DFT results

compound & case & method & remark & E_th (thermochemical, 0 K) [eV] \\
\hline
gas-phase dissociative ionization e⁻ + SiH3(nBu) → SiH3 + nBu⁺ (rearranged) + 2 e⁻ & - & ωB97M-V//ωB97X-D3(BJ) & not checked against measurements & 10.61 \\
gas-phase ion-pair formation e⁻ + GeMe3(dmae) → GeMe3⁻ + dmae⁺ (rearranged) + e⁻ & dmae: 2-dimethylaminoethoxo & ωB97M-V//ωB97X-D3(BJ) & not checked against measurements & 7.64 \\
dissociative electron attachment to gas-phase SiClBr2I yielding SiClBr2⁻ + I & - & r2SCAN-D4//ωB97X-D3(BJ) & not checked against measurements & 0.03 \\
gas-phase dissociative ionization e⁻ + TeEtCl → TeEt + Cl⁺ + 2 e⁻ & - & CCSD(T)//ωB97X-D3(BJ) & not checked against measurements & 15.54 \\
electron-induced loss of a singly charged oxygen cation from gas-phase AlOCl leaving neutral AlCl and 2 free electrons & - & B2GP-PLYP-D3(BJ)//ωB97X-D3(BJ) & not checked against measurements & 18.02 \\
gas-phase dissociative electron attachment e⁻ + CuCp(py) → Cu(py) + Cp⁻ & py: pyridine & ωB97M-V//ωB97X-D3(BJ) & not checked against measurements & 1.55 \\
dissociative electron attachment to gas-phase NbS2 yielding NbS⁻ + S & - & PBE0-D3(BJ)//ωB97X-D3(BJ) & not checked against measurements; a ground state's spin is unsure & 3.81 \\
gas-phase dissociative electron attachment e⁻ + InMeI2 → InI2⁻ + CH3 & - & ωB97M-V//ωB97X-D3(BJ) & not checked against measurements & -0.74 \\
gas-phase dissociative ionization e⁻ + MoPhCl5 → MoCl5⁺ + Ph + 2 e⁻ & - & PBE0-D3(BJ)//ωB97X-D3(BJ) & not checked against measurements & 9.91 \\
gas-phase dissociative electron attachment e⁻ + Si(nPr)F3 → Si(nPr)F2⁻ + F & - & ωB97M-V//ωB97X-D3(BJ) & not checked against measurements & 5.31 \\
dissociative electron attachment to gas-phase MnO3 yielding MnO2⁻ + O & - & CCSD(T)//ωB97X-D3(BJ) & not checked against measurements; some of this molecule's thresholds have a large triples correction; spin-contaminated & 1.87 \\
the gas-phase dissociative ionization e⁻ + Ru(dmpd) → Ru⁺ + dmpd + 2 e⁻ & dmpd: 2,4-dimethylpentadienyl & B2GP-PLYP-D3(BJ)//ωB97X-D3(BJ) & not checked against measurements; an atom's spin-orbit lowering may be too small; spin-contaminated & 10.51 \\
the gas-phase dissociative electron attachment e⁻ + NbF5(C2H4) → NbF5⁻ + C2H4 & - & PBE0-D3(BJ)//ωB97X-D3(BJ) & not checked against measurements & -1.48 \\
the gas-phase dissociative electron attachment e⁻ + CoCp(C2H4)2 → Co(C2H4)2⁻ + Cp & - & ωB97M-V//ωB97X-D3(BJ) & not checked against measurements; the double hybrid and the other functionals disagree & 2.47 \\
gas-phase dissociative ionization e⁻ + SiMe2Br2 → SiMeBr2 + CH3⁺ + 2 e⁻ & - & ωB97M-V//ωB97X-D3(BJ) & not checked against measurements & 13.71 \\
dissociative ionization of gaseous RuCl2(CO)3 to RuCl2(CO)2⁺ + CO + 2e⁻ by electron impact & - & r2SCAN-D4//ωB97X-D3(BJ) & not checked against measurements; a ground state's spin is unsure & 10.78 \\